{"compound": "NiPd₂Te₂ (010)", "space_group": "Ibam, #72", "system": "thickness t = 11.3 Å", "method": "HSE06", "WF [eV]": 4.73}
{"compound": "Pb₂Ca₂Te₃S", "space_group": "I4/mmm, #139", "method": "r2SCAN", "E_f [eV atom⁻¹]": -1.25}